Computed values

At the DFT (r2SCAN) level, Sc6CSb2 in Fm-3m shows a free-carrier plasma energy without interband screening of 2.43 eV, a lowest plasmon energy of 15.44 eV, an absorptance averaged over the solar spectrum in the opaque limit of 53 %, a light transmittance τv of a 10 nm layer of 46 % and an average interband ε₂ between 800 and 2500 nm of 30. At the DFT (r2SCAN) level, La3IrZn in Fmmm, no. 69 shows a free-carrier plasma energy without interband screening of 2.67 eV, a minimum unscreened plasma energy over polarizations of 2.41 eV, a lowest plasmon energy of 11.33 eV, a Q_LSP (−ε′/ε″) at 633 nm of 0.33, an absorptance averaged over the solar spectrum in the opaque limit of 39 % and a light transmittance τv of a 10 nm layer of 25 %. According to DFT (r2SCAN), MgAg4Al2 in I4/mmm, no. 139 has a free-carrier plasma energy without interband screening of 6.71 eV, a minimum unscreened plasma energy over polarizations of 6.38 eV, a lowest plasmon energy of 8.73 eV, a Q_LSP (−ε′/ε″) at 633 nm of 0.44, an absorptance averaged over the solar spectrum in the opaque limit of 28 % and a light transmittance τv of a 10 nm layer of 20 %. At the DFT (r2SCAN) level, Y2Ru3Ir in P63/mmc, no. 194 shows a free-carrier plasma energy without interband screening of 3.95 eV, a minimum unscreened plasma energy over polarizations of 3.63 eV, a lowest plasmon energy of 10.14 eV, a Q_LSP (−ε′/ε″) at 633 nm of 0.15, an absorptance averaged over the solar spectrum in the opaque limit of 36 % and a light transmittance τv of a 10 nm layer of 14 %. According to DFT (r2SCAN), Ag6GaAl5 in C2/m has a free-carrier plasma energy without interband screening of 7.33 eV, a minimum unscreened plasma energy over polarizations of 6.38 eV, a lowest plasmon energy of 10.91 eV, a Q_LSP (−ε′/ε″) at 633 nm of 0.88, an absorptance averaged over the solar spectrum in the opaque limit of 21 % and a light transmittance τv of a 10 nm layer of 20 %. According to DFT (r2SCAN), Rh4Zn3Si in R-3m has a free-carrier plasma energy without interband screening of 5.65 eV, a minimum unscreened plasma energy over polarizations of 5.41 eV, a lowest plasmon energy of 19.58 eV, an absorptance averaged over the solar spectrum in the opaque limit of 42 %, a light transmittance τv of a 10 nm layer of 26 % and an energy width ΔE of the hyperbolic window of 0.00 eV. According to DFT (r2SCAN), Ca3Rh2As4 in C2/m, no. 12 has a free-carrier plasma energy without interband screening of 2.51 eV, a minimum unscreened plasma energy over polarizations of 0.93 eV, a lowest plasmon energy of 15.96 eV, a Q_LSP (−ε′/ε″) at 633 nm of 0.05, an absorptance averaged over the solar spectrum in the opaque limit of 50 % and a light transmittance τv of a 10 nm layer of 35 %. At the r2SCAN+rVV10 level, KGaSb in Pmmn, no. 59 shows a free-carrier plasma energy without interband screening of 4.38 eV, a minimum unscreened plasma energy over polarizations of 0.60 eV, a lowest plasmon energy of 1.38 eV, an interband transition threshold of 0.70 eV, a spectral width of the transmission window above the plasmon of 0.00 eV and an absorptance averaged over the solar spectrum in the opaque limit of 55 %. According to DFT (r2SCAN), NiPdIn2 in Fm-3m, no. 225 has a free-carrier plasma energy without interband screening of 7.36 eV, a lowest plasmon energy of 11.86 eV, an absorptance averaged over the solar spectrum in the opaque limit of 37 %, a light transmittance τv of a 10 nm layer of 27 % and an average interband ε₂ between 800 and 2500 nm of 2.1. According to DFT (r2SCAN), BaMgZn2Al in I-4m2 has a free-carrier plasma energy without interband screening of 4.31 eV, a minimum unscreened plasma energy over polarizations of 4.25 eV, a lowest plasmon energy of 10.77 eV, a Q_LSP (−ε′/ε″) at 633 nm of 0.06, an absorptance averaged over the solar spectrum in the opaque limit of 39 % and a light transmittance τv of a 10 nm layer of 22 %. According to DFT (r2SCAN), IrGa3 in Imm2, no. 44 has a free-carrier plasma energy without interband screening of 2.27 eV, a minimum unscreened plasma energy over polarizations of 1.63 eV, a lowest plasmon energy of 15.11 eV, an absorptance averaged over the solar spectrum in the opaque limit of 48 %, a light transmittance τv of a 10 nm layer of 18 % and an energy width ΔE of the hyperbolic window of 0.00 eV. According to DFT (r2SCAN), ScTa5C4 in C2/m has a free-carrier plasma energy without interband screening of 3.24 eV, a minimum unscreened plasma energy over polarizations of 2.65 eV, a lowest plasmon energy of 22.04 eV, an absorptance averaged over the solar spectrum in the opaque limit of 47 %, a light transmittance τv of a 10 nm layer of 24 % and an energy width ΔE of the hyperbolic window of 0.00 eV. At the r2SCAN+rVV10 level, Sr2MgIr in R3m, no. 160 shows a free-carrier plasma energy without interband screening of 3.62 eV, a minimum unscreened plasma energy over polarizations of 3.52 eV, a lowest plasmon energy of 5.80 eV, a Q_LSP (−ε′/ε″) at 633 nm of 0.32, an absorptance averaged over the solar spectrum in the opaque limit of 47 % and a light transmittance τv of a 10 nm layer of 41 %. According to r2SCAN+rVV10, Ag5Te6 in C2/m has a free-carrier plasma energy without interband screening of 4.53 eV, a minimum unscreened plasma energy over polarizations of 4.03 eV, a lowest plasmon energy of 2.98 eV, a spectral width of the transmission window above the plasmon of 0.00 eV, a Q_LSP (−ε′/ε″) at 633 nm of 2.9 and an absorptance averaged over the solar spectrum in the opaque limit of 23 %. According to DFT (r2SCAN), Hf8C2N3 in C2/m, no. 12 has a free-carrier plasma energy without interband screening of 3.03 eV, a minimum unscreened plasma energy over polarizations of 2.67 eV, a lowest plasmon energy of 17.98 eV, an absorptance averaged over the solar spectrum in the opaque limit of 50 %, a light transmittance τv of a 10 nm layer of 33 % and an energy width ΔE of the hyperbolic window of 0.00 eV. At the DFT (r2SCAN) level, La3ZrN4 in Cmmm shows a free-carrier plasma energy without interband screening of 4.01 eV, a minimum unscreened plasma energy over polarizations of 3.82 eV, a lowest plasmon energy of 1.34 eV, a spectral width of the transmission window above the plasmon of 0.06 eV, an absorptance averaged over the solar spectrum in the opaque limit of 64 % and a light transmittance τv of a 10 nm layer of 67 %. At the DFT (r2SCAN) level, ScRh2Si3 in I4/mmm, no. 139 shows a free-carrier plasma energy without interband screening of 3.30 eV, a minimum unscreened plasma energy over polarizations of 1.91 eV, a lowest plasmon energy of 19.08 eV, a Q_LSP (−ε′/ε″) at 633 nm of 0.10, an absorptance averaged over the solar spectrum in the opaque limit of 46 % and a light transmittance τv of a 10 nm layer of 34 %. At the DFT (r2SCAN) level, YMgGa3 in I-4m2 shows a free-carrier plasma energy without interband screening of 4.88 eV, a minimum unscreened plasma energy over polarizations of 4.35 eV, a lowest plasmon energy of 13.63 eV, a Q_LSP (−ε′/ε″) at 633 nm of 0.00, an absorptance averaged over the solar spectrum in the opaque limit of 39 % and a light transmittance τv of a 10 nm layer of 18 %. According to r2SCAN+rVV10, La4Sb2AsSe in P2/m, no. 10 has a free-carrier plasma energy without interband screening of 3.13 eV, a lowest plasmon energy of 0.91 eV, a spectral width of the transmission window above the plasmon of 0.24 eV, an absorptance averaged over the solar spectrum in the opaque limit of 65 %, a light transmittance τv of a 10 nm layer of 46 % and an energy width ΔE of the hyperbolic window of 0.00 eV. According to DFT (r2SCAN), Ti4Ru7Sb6 in Im-3m, no. 229 has a free-carrier plasma energy without interband screening of 1.68 eV, a lowest plasmon energy of 20.05 eV, an absorptance averaged over the solar spectrum in the opaque limit of 45 %, a light transmittance τv of a 10 nm layer of 15 % and an average interband ε₂ between 800 and 2500 nm of 32. At the DFT (r2SCAN) level, LaCr2Al20 in Fd-3m, no. 227 shows a free-carrier plasma energy without interband screening of 3.00 eV, a lowest plasmon energy of 15.99 eV, a Q_LSP (−ε′/ε″) at 633 nm of 0.61, an absorptance averaged over the solar spectrum in the opaque limit of 26 %, a light transmittance τv of a 10 nm layer of 15 % and an average interband ε₂ between 800 and 2500 nm of 94. At the DFT (r2SCAN) level, YCo2Si2 in I4/mmm, no. 139 shows a free-carrier plasma energy without interband screening of 4.08 eV, a minimum unscreened plasma energy over polarizations of 3.45 eV, a lowest plasmon energy of 17.42 eV, a Q_LSP (−ε′/ε″) at 633 nm of 0.19, an absorptance averaged over the solar spectrum in the opaque limit of 45 % and a light transmittance τv of a 10 nm layer of 40 %. At the DFT (r2SCAN) level, TiMnNi2Ir2Al2 in P-4m2 shows a free-carrier plasma energy without interband screening of 4.21 eV, a minimum unscreened plasma energy over polarizations of 3.49 eV, a lowest plasmon energy of 19.23 eV, an absorptance averaged over the solar spectrum in the opaque limit of 46 %, a light transmittance τv of a 10 nm layer of 19 % and an energy width ΔE of the hyperbolic window of 0.00 eV. According to DFT (r2SCAN), YbAg2Se2 in P-3m1, no. 164 has a free-carrier plasma energy without interband screening of 0.48 eV, a minimum unscreened plasma energy over polarizations of 0.41 eV, a lowest plasmon energy of 10.23 eV, an absorptance averaged over the solar spectrum in the opaque limit of 75 %, a light transmittance τv of a 10 nm layer of 67 % and an energy width ΔE of the hyperbolic window of 0.00 eV. At the DFT (r2SCAN) level, Sc16O15 in R-3m, no. 166 shows a free-carrier plasma energy without interband screening of 3.61 eV, a minimum unscreened plasma energy over polarizations of 3.56 eV, a lowest plasmon energy of 4.24 eV, a spectral width of the transmission window above the plasmon of 0.00 eV, a Q_LSP (−ε′/ε″) at 633 nm of 3.7 and an absorptance averaged over the solar spectrum in the opaque limit of 17 %. At the DFT (r2SCAN) level, Ba3LaAu2Ga6 in P6/mmm, no. 191 shows a free-carrier plasma energy without interband screening of 3.19 eV, a minimum unscreened plasma energy over polarizations of 2.55 eV, a lowest plasmon energy of 10.56 eV, a Q_LSP (−ε′/ε″) at 633 nm of 0.43, an absorptance averaged over the solar spectrum in the opaque limit of 47 % and a light transmittance τv of a 10 nm layer of 45 %. At the DFT (r2SCAN) level, Ba2AuAl4Ge3 in P-4m2, no. 115 shows a free-carrier plasma energy without interband screening of 3.41 eV, a minimum unscreened plasma energy over polarizations of 1.50 eV, a lowest plasmon energy of 12.54 eV, an absorptance averaged over the solar spectrum in the opaque limit of 40 %, a light transmittance τv of a 10 nm layer of 23 % and an energy width ΔE of the hyperbolic window of 0.23 eV. At the DFT (r2SCAN) level, Cr2GaC (chromium gallium carbide) in P63/mmc, no. 194 shows a free-carrier plasma energy without interband screening of 2.40 eV, a minimum unscreened plasma energy over polarizations of 1.27 eV, a lowest plasmon energy of 13.54 eV, an absorptance averaged over the solar spectrum in the opaque limit of 47 %, a light transmittance τv of a 10 nm layer of 21 % and an energy width ΔE of the hyperbolic window of 0.00 eV. According to DFT (r2SCAN), ThCo5 in P6/mmm has a free-carrier plasma energy without interband screening of 3.49 eV, a minimum unscreened plasma energy over polarizations of 3.21 eV, a lowest plasmon energy of 9.36 eV, a Q_LSP (−ε′/ε″) at 633 nm of 0.11, an absorptance averaged over the solar spectrum in the opaque limit of 36 % and a light transmittance τv of a 10 nm layer of 16 %. At the r2SCAN+rVV10 level, Sr4Pd3Bi8 in P-4m2, no. 115 shows a free-carrier plasma energy without interband screening of 4.60 eV, a minimum unscreened plasma energy over polarizations of 1.30 eV, a lowest plasmon energy of 12.64 eV, a Q_LSP (−ε′/ε″) at 633 nm of 1.1, an absorptance averaged over the solar spectrum in the opaque limit of 34 % and a light transmittance τv of a 10 nm layer of 53 %. According to DFT (r2SCAN), W4B3 in C2/m, no. 12 has a free-carrier plasma energy without interband screening of 6.62 eV, a minimum unscreened plasma energy over polarizations of 6.25 eV, a Q_LSP (−ε′/ε″) at 633 nm of 0.56, an absorptance averaged over the solar spectrum in the opaque limit of 34 %, a light transmittance τv of a 10 nm layer of 29 % and an energy width ΔE of the hyperbolic window of 0.00 eV. According to DFT (r2SCAN), TaNb2Rh5 in Pbam, no. 55 has a free-carrier plasma energy without interband screening of 3.42 eV, a minimum unscreened plasma energy over polarizations of 3.04 eV, a lowest plasmon energy of 10.68 eV, an absorptance averaged over the solar spectrum in the opaque limit of 38 %, a light transmittance τv of a 10 nm layer of 14 % and an energy width ΔE of the hyperbolic window of 0.00 eV.